With DFT-HSE06, we obtain for Al3CoNi (P3m1) a N(E) within ~0.2 eV of E_F of 0.384 states/eV per atom, a Hill shear modulus of 87.08 GPa, an isotropic Young's modulus in the Voigt–Reuss–Hill (VRH) scheme of 218.6 GPa, a c11 of 254.9 GPa, a c12 of 98.16 GPa and a c13 of 84.17 GPa.
Calculations on Cd6ZnS2Se5 (R3m) (-3.6% (0001) biaxial strain, out-of-plane dimension fixed) with DFT-r2SCAN yield an average nearest-neighbor distance of 2.508 Å, a minimum first-shell coordination distance d_min of Se of 2.403 Å and a largest Se–ligand distance in the first coordination shell of 2.594 Å.
Calculations on Ti2Ir2Co2MgGa (P-4m2) with r²SCAN+rVV10 yield a net spin moment of 0.13 Bohr magnetons per atom.
Calculations on SrAlGe (P-6m2) with DFT-r2SCAN yield a lowest ω_opt(Γ) (< 0 if imaginary) of 61.61 cm^-1.
With LAK, we obtain for B-Ta2O5 (C2/c) (remark: doubtful) an electron effective mass of 2.31 m_e.
Calculations on LaCuF6 (R-3m) (on the lattice of AcCuF6) with DFT-HSE06 yield a net spin moment of 0.25 Bohr magnetons per atom.
Calculations on NpCuPO (P4/nmm) (uniaxial strain ∥ [001]: +2.4%, transverse dimensions constant) with PET-OMat-S (machine-learned potential) yield a strain energy E_s of 4.291 meV/atom and a tension-positive uniaxial stress of 3.959 GPa.
With rev-vdW-DF2, we obtain for Cu2Ni3Sn2 (C2/m) (at 6 GPa) a N(E) within ~0.2 eV of E_F of 0.560 states/eV per atom.
With DFT-r2SCAN, we obtain for TiNiCo6 (P4/mmm) (P4/mmm-ordered, unlike-pair fraction 33%) (remark: doubtful) a net spin moment of 1.14 Bohr magnetons per atom.
With PET-OMAD-S (machine-learned potential), we obtain for Hf2V3Rh (R-3m) ((0001)-plane biaxial strain: -1%) a strain energy E_s of 2.312 meV/atom and a half-trace of the in-plane stress tensor (compression negative) of -2.373 GPa.
Calculations on CHN5O3 (Cc) (-2.4% uniaxial strain along [001], other dimensions held) with rVV10 yield a strain energy E_s of 0.596 meV/atom and a tension-positive uniaxial stress of -0.763 GPa.
With DFT-PBEsol, we obtain for AlB2-type MnB2 (remark: not the ground state) a N(E) within ~0.2 eV of E_F of 0.309 states/eV per atom, a Fermi velocity averaged over the Fermi surface of 5.024 10⁵ m/s, a spin polarisation near the Fermi level of -1.56 %, a Hill shear modulus of 187.7 GPa, an isotropic Young's modulus in the Voigt–Reuss–Hill (VRH) scheme of 462.0 GPa and a c11 of 648.0 GPa.